DFT results

With B3LYP-D4/C-PCM, we obtain for the first transition state in the aqueous oxidation of the Zn-S bond of Zn(OH)(H2O)2-SH (a cluster model of ZnS) by H2O2 (3 further explicit waters, etchant at 1 mol/L, multistep oxidation; at this point: Zn-O forms and H transfer) a Zn–S distance to the leaving group of 2.281 Å, a magnitude of the imaginary wavenumber of 168 cm^-1, a Zn-O distance (forming bond) of 2.364 Å and an entering group–reaction centre–leaving group angle of 95 deg.